DFT results

Calculations on tetragonal CrRbSe (space group P4/nmm) with r2SCAN+rVV10 yield a max. atomic moment of 3.84 μB, a magnetisation μ_0M of 0.00 T and an energy of the lowest non-ferromagnetic order relative to the ferromagnetic state of -374 meV per magnetic atom.
With r²SCAN, we obtain for HfVInC (space group P-6m2) a max. atomic moment of 0.75 μB, a magnetisation μ_0M of 0.00 T, a magnitude of the spin polarisation of the Fermi-level density of states of 0.0 % and an energy of the lowest non-ferromagnetic order relative to the ferromagnetic state of -15 meV per magnetic atom.
Calculations on cubic PaN2 (space group Fm-3m) with r²SCAN yield a max. atomic moment of 0.34 μB, a magnetisation μ_0M of 0.21 T, a magnitude of the spin polarisation of the Fermi-level density of states of 2 % and an energy of the lowest non-ferromagnetic order relative to the ferromagnetic state of 4 meV per magnetic atom.
With r²SCAN, we obtain for hexagonal Mn2SeS (space group P6_3/mmc) a max. atomic moment of 4.29 μB, a magnetisation μ_0M of 0.00 T and an energy of the lowest non-ferromagnetic order relative to the ferromagnetic state of -149 meV per magnetic atom.
With r²SCAN, we obtain for tetragonal Fe2LiP2 (space group I4/mmm) a max. atomic moment of 0.86 μB, a magnetisation μ_0M of 0.31 T, a magnitude of the spin polarisation of the Fermi-level density of states of 6 % and an energy of the lowest non-ferromagnetic order relative to the ferromagnetic state of 5 meV per magnetic atom.
Calculations on cubic Laves phase Ir2Sr with r²SCAN yield a max. atomic moment of 0.26 μB, a magnetisation μ_0M of 0.10 T, a magnitude of the spin polarisation of the Fermi-level density of states of 4 % and an energy of the lowest non-ferromagnetic order relative to the ferromagnetic state of 6 meV per magnetic atom.
Calculations on orthorhombic FeNbSi (space group Pnma) with r²SCAN yield a max. atomic moment of 2.35 μB, a magnetisation μ_0M of 0.00 T, a magnitude of the spin polarisation of the Fermi-level density of states of 0.0 % and an energy of the lowest non-ferromagnetic order relative to the ferromagnetic state of -66 meV per magnetic atom.
With r²SCAN, we obtain for hexagonal HgAgTh (space group P6_3/mmc) (remark: the magnetic order is undecided) a max. atomic moment of 0.12 μB, a magnetisation μ_0M of 0.00 T, a magnitude of the spin polarisation of the Fermi-level density of states of 0.0 % and an energy of the lowest non-ferromagnetic order relative to the ferromagnetic state of -4 meV per magnetic atom.
With r2SCAN+rVV10, we obtain for tetragonal CrSeBr (space group I4_1md) a max. atomic moment of 2.96 μB, a magnetisation μ_0M of 0.51 T and an energy of the lowest non-ferromagnetic order relative to the ferromagnetic state of 20 meV per magnetic atom.
Calculations on rhombohedral MnHgBr4 (space group R-3m) with r2SCAN+U+rVV10 (remark: the magnetic order is undecided) yield a max. atomic moment of 4.59 μB, a magnetisation μ_0M of 0.34 T and an energy of the lowest non-ferromagnetic order relative to the ferromagnetic state of 0.0 meV per magnetic atom.
With r²SCAN, we obtain for Fe7Ir (space group Im-3m) a max. atomic moment of 2.92 μB, a magnetisation μ_0M of 2.38 T and an energy of the lowest non-ferromagnetic order relative to the ferromagnetic state of 139 meV per magnetic atom.
With r²SCAN, we obtain for orthorhombic CuMn2LiAs2 (space group Ibam) a max. atomic moment of 3.95 μB, a magnetisation μ_0M of 0.00 T and an energy of the lowest non-ferromagnetic order relative to the ferromagnetic state of -417 meV per magnetic atom.